Computed values

crystal; space group; theory; remark; result; measured
Sn5Ge4Si7; Pm; MACE-MPA-0 (machine-learned potential); -; "shear modulus (Hill average) 26.70 GPa; Young's modulus (Hill average) 69.60 GPa; Poisson's ratio (Hill average) 0.304; Vickers hardness (empirical estimate) 4.031 GPa"; -
BiPd2Sr; Pna21; PET-OMAD-S (machine-learned potential); -; "shear modulus (Hill average) 22.08 GPa; Young's modulus (Hill average) 60.24 GPa; Poisson's ratio (Hill average) 0.364; longitudinal speed of sound in a polycrystal 3.351 km/s; transverse speed of sound in a polycrystal 1.548 km/s; elastic Debye temperature 182.7 K"; -
ZrTaW4; P63mc; PET-OMat-S (machine-learned potential); -; "shear modulus (Hill average) 69.11 GPa; Young's modulus (Hill average) 187.4 GPa; highest zone-centre vibration of the computed cell 268.6 cm⁻¹; energy of mixing from TaW2 and ZrW2 in the P63/mmc structure -2.165 meV/atom; Poisson's ratio (Hill average) 0.356; longitudinal speed of sound in a polycrystal 4.483 km/s"; -
Sr3LaPd4As4; C2/m; PBEsol; -; "shear modulus (Hill average) 35.06 GPa; Young's modulus (Hill average) 91.66 GPa; highest zone-centre vibration of the computed cell 230.4 cm⁻¹; Poisson's ratio (Hill average) 0.307; longitudinal speed of sound in a polycrystal 4.277 km/s; transverse speed of sound in a polycrystal 2.257 km/s"; -
Au8Pd3; C2/m; PET-MAD-S 1.6 (machine-learned potential); -; "shear modulus (Hill average) 28.87 GPa; Young's modulus (Hill average) 80.19 GPa; Poisson's ratio (Hill average) 0.389; longitudinal speed of sound in a polycrystal 3.072 km/s; transverse speed of sound in a polycrystal 1.310 km/s; elastic Debye temperature 171.4 K"; -
Pd3MnS4; P42/m; MACE-MPA-0 (machine-learned potential); -; "shear modulus (Hill average) 26.57 GPa; Young's modulus (Hill average) 73.47 GPa; elastic constant C11 152.3 GPa; elastic constant C12 76.87 GPa; elastic constant C13 77.32 GPa; elastic constant C33 171.9 GPa"; -
In2Al2BAs2P3; Cm; PET-OMat-S+D3(BJ) (machine-learned potential); -; "shear modulus (Hill average) 40.95 GPa; Young's modulus (Hill average) 104.8 GPa; highest zone-centre vibration of the computed cell 683.5 cm⁻¹; energy of mixing from In2Al2BP5 and In2Al2BAs5 in the Cm structure -15.47 meV/atom; Poisson's ratio (Hill average) 0.280; Vickers hardness (empirical estimate) 6.184 GPa"; -
Sn2GaZr5; I4/mcm; SevenNet-l3i5 (machine-learned potential); -; "shear modulus (Hill average) 34.27 GPa; Young's modulus (Hill average) 92.35 GPa; elastic constant C11 158.7 GPa; elastic constant C12 86.48 GPa; elastic constant C13 66.53 GPa; elastic constant C33 152.3 GPa"; -
AlGa3N2P2; R3m; PET-OMat-S (machine-learned potential); -; "shear modulus (Hill average) 56.89 GPa; Young's modulus (Hill average) 143.2 GPa; elastic constant C11 168.6 GPa; elastic constant C12 51.06 GPa; elastic constant C13 58.33 GPa; elastic constant C33 227.8 GPa"; -
Ti2NbSi6; C222; MACE-MPA-0 (machine-learned potential); -; "shear modulus (Hill average) 128.0 GPa; Young's modulus (Hill average) 314.0 GPa; Poisson's ratio (Hill average) 0.226; longitudinal speed of sound in a polycrystal 8.851 km/s; transverse speed of sound in a polycrystal 5.265 km/s; elastic Debye temperature 715.6 K"; -
AlTi2O5; Cmcm; SevenNet-0 (machine-learned potential); -; "shear modulus (Hill average) 59.44 GPa; Young's modulus (Hill average) 160.4 GPa; Poisson's ratio (Hill average) 0.349; longitudinal speed of sound in a polycrystal 8.247 km/s; transverse speed of sound in a polycrystal 3.968 km/s; elastic Debye temperature 594.6 K"; -
Ni3CoFe12; Pm-3m; EAM (force field); -; "shear modulus (Hill average) 66.57 GPa; Young's modulus (Hill average) 175.7 GPa; highest zone-centre vibration of the computed cell 311.3 cm⁻¹; energy of mixing from Fe3Co and Fe3Ni in the Fm-3m structure 0.083 meV/atom; Poisson's ratio (Hill average) 0.320; longitudinal speed of sound in a polycrystal 5.582 km/s"; -
NbTaCd2O7; Cm; SevenNet-0 (machine-learned potential); -; "shear modulus (Hill average) 22.44 GPa; Young's modulus (Hill average) 61.96 GPa; highest zone-centre vibration of the computed cell 865.1 cm⁻¹; energy of mixing from Cd2Nb2O7 and Cd2Ta2O7 in the C2/m structure 0.194 meV/atom; Poisson's ratio (Hill average) 0.381; longitudinal speed of sound in a polycrystal 4.532 km/s"; -
Ni6Co2FeMn; P21/m; MEAM (force field); -; "shear modulus (Hill average) 81.34 GPa; Young's modulus (Hill average) 213.7 GPa; highest zone-centre vibration of the computed cell 306.1 cm⁻¹; energy of mixing from MnFe3Ni6 and MnCo3Ni6 in the P21/m structure -7.272 meV/atom; Poisson's ratio (Hill average) 0.313; longitudinal speed of sound in a polycrystal 5.904 km/s"; -
Cu4Pt5Pd; P2/m; EAM (force field); -; "shear modulus (Hill average) 53.23 GPa; Young's modulus (Hill average) 145.7 GPa; highest zone-centre vibration of the computed cell 249.2 cm⁻¹; energy of mixing from Pt3Cu2 and Pd3Cu2 in the R-3m structure -1.434 meV/atom; Poisson's ratio (Hill average) 0.368; longitudinal speed of sound in a polycrystal 3.962 km/s"; -
BiSc4SbS2; C2/c; PET-OMAD-S (machine-learned potential); -; "shear modulus (Hill average) 43.41 GPa; Young's modulus (Hill average) 108.8 GPa; highest zone-centre vibration of the computed cell 281.4 cm⁻¹; energy of mixing from Sc2SbS and Sc2BiS in the Pmmn structure 2.346 meV/atom; Poisson's ratio (Hill average) 0.253; longitudinal speed of sound in a polycrystal 4.857 km/s"; -
Au4Pd4Pt; I4/mmm; PET-OMAD-S (machine-learned potential); -; "shear modulus (Hill average) 44.19 GPa; Young's modulus (Hill average) 123.0 GPa; elastic constant C11 260.6 GPa; elastic constant C12 137.4 GPa; elastic constant C13 171.3 GPa; elastic constant C33 225.4 GPa"; -
wolframite-type ScTaO4; P2/c; r2SCAN; -; "shear modulus (Hill average) 79.80 GPa; Young's modulus (Hill average) 210.1 GPa; Poisson's ratio (Hill average) 0.316; longitudinal speed of sound in a polycrystal 6.588 km/s; transverse speed of sound in a polycrystal 3.415 km/s; elastic Debye temperature 500.9 K"; -
Pb2NaLiBr4Cl2; P1; PET-OMat-S+D3(BJ) (machine-learned potential); -; "shear modulus (Hill average) 7.32 GPa; Young's modulus (Hill average) 19.58 GPa; highest zone-centre vibration of the computed cell 242.8 cm⁻¹; energy of mixing from LiNaPb2Cl6 and LiNaPb2Br6 in the R3 structure 4.699 meV/atom; Poisson's ratio (Hill average) 0.337; longitudinal speed of sound in a polycrystal 2.499 km/s"; -
Zn5Se3Te2; R3m; PET-OMat-S+D3(BJ) (machine-learned potential); -; "shear modulus (Hill average) 24.33 GPa; Young's modulus (Hill average) 63.64 GPa; elastic constant C11 94.18 GPa; elastic constant C12 38.69 GPa; elastic constant C13 32.22 GPa; elastic constant C33 102.3 GPa"; -
AlCsTe2; C2/c; HSE06; -; "shear modulus (Hill average) 5.08 GPa; Young's modulus (Hill average) 13.02 GPa; Poisson's ratio (Hill average) 0.282; longitudinal speed of sound in a polycrystal 2.041 km/s; transverse speed of sound in a polycrystal 1.124 km/s; elastic Debye temperature 106.6 K"; -
Pb2RuNaO6; P21/c; SevenNet-l3i5 (machine-learned potential); -; "shear modulus (Hill average) 29.27 GPa; Young's modulus (Hill average) 74.70 GPa; Poisson's ratio (Hill average) 0.276; longitudinal speed of sound in a polycrystal 3.572 km/s; transverse speed of sound in a polycrystal 1.988 km/s; elastic Debye temperature 272.0 K"; -
Nb2PdPtGe2; Pmc21; PET-OMat-S (machine-learned potential); -; "shear modulus (Hill average) 67.10 GPa; Young's modulus (Hill average) 179.8 GPa; highest zone-centre vibration of the computed cell 258.6 cm⁻¹; energy of mixing from NbPtGe and NbPdGe in the Pnma structure -4.464 meV/atom; Poisson's ratio (Hill average) 0.340; longitudinal speed of sound in a polycrystal 5.066 km/s"; -
CuPtMn2; F222; SevenNet-l3i5 (machine-learned potential); not the ground state; "shear modulus (Hill average) 32.26 GPa; Young's modulus (Hill average) 84.07 GPa; Poisson's ratio (Hill average) 0.303; longitudinal speed of sound in a polycrystal 3.251 km/s; transverse speed of sound in a polycrystal 1.728 km/s; elastic Debye temperature 237.6 K"; -
SrLa2Cu6; P6/mmm; PET-OMAD-S (machine-learned potential); doubtful: it relaxed to a cell whose proportions differ from the given one's by over 8%; "shear modulus (Hill average) 17.81 GPa; Young's modulus (Hill average) 48.61 GPa; elastic constant C11 104.3 GPa; elastic constant C12 65.38 GPa; elastic constant C13 46.67 GPa; elastic constant C33 56.88 GPa"; -
Hf2MgC; R3m; PET-MAD-S 1.6 (machine-learned potential); -; "shear modulus (Hill average) 50.78 GPa; Young's modulus (Hill average) 126.8 GPa; elastic constant C11 197.3 GPa; elastic constant C12 40.37 GPa; elastic constant C13 34.20 GPa; elastic constant C33 151.8 GPa"; -
Cd3PbSe4; Cm; HSE06; -; "shear modulus (Hill average) 6.60 GPa; Young's modulus (Hill average) 18.28 GPa; Poisson's ratio (Hill average) 0.385; longitudinal speed of sound in a polycrystal 2.433 km/s; transverse speed of sound in a polycrystal 1.051 km/s; elastic Debye temperature 113.9 K"; -
VCsN2; Fd-3m; MACE-MPA-0 (machine-learned potential); -; "shear modulus (Hill average) 28.83 GPa; Young's modulus (Hill average) 78.95 GPa; Poisson's ratio (Hill average) 0.369; longitudinal speed of sound in a polycrystal 5.410 km/s; transverse speed of sound in a polycrystal 2.463 km/s; elastic Debye temperature 312.5 K"; -
PdSrP; Amm2; MACE-MPA-0 (machine-learned potential); -; "shear modulus (Hill average) 34.57 GPa; Young's modulus (Hill average) 90.01 GPa; highest zone-centre vibration of the computed cell 265.6 cm⁻¹; Poisson's ratio (Hill average) 0.302; longitudinal speed of sound in a polycrystal 4.660 km/s; transverse speed of sound in a polycrystal 2.483 km/s"; -
NbY3O7; C2221; MACE-MPA-0+D3(BJ) (machine-learned potential); -; "shear modulus (Hill average) 75.66 GPa; Young's modulus (Hill average) 192.5 GPa; highest zone-centre vibration of the computed cell 816.2 cm⁻¹; Poisson's ratio (Hill average) 0.272; longitudinal speed of sound in a polycrystal 6.770 km/s; transverse speed of sound in a polycrystal 3.787 km/s"; NbY3O7 (Fm-3m): Young's modulus 236 GPa
Ga3AlFe8Cr4; P-43m; MACE-MPA-0 (machine-learned potential); -; "shear modulus (Hill average) 47.10 GPa; Young's modulus (Hill average) 127.2 GPa; highest zone-centre vibration of the computed cell 330.5 cm⁻¹; energy of mixing from CrFe2Al and CrFe2Ga in the F-43m structure 2.672 meV/atom; Poisson's ratio (Hill average) 0.350"; -
AuSrP; Cmc21; SevenNet-l3i5 (machine-learned potential); -; "shear modulus (Hill average) 18.18 GPa; Young's modulus (Hill average) 46.75 GPa; Poisson's ratio (Hill average) 0.286; longitudinal speed of sound in a polycrystal 2.941 km/s; transverse speed of sound in a polycrystal 1.611 km/s; elastic Debye temperature 183.1 K"; -